| formula | space group | functional | ρ [g/cm3] | mean distance to the closest neighbouring atom [Å] | a [Å] | unit-cell edge length b [Å] | c [Å] | lattice parameter β (conventional cell) [°] |
|---|---|---|---|---|---|---|---|---|
| InGa2BP4 | Pm | r2SCAN meta-GGA | 4.239 | 2.203 | 5.418 | 3.734 | 7.531 | 90.10 |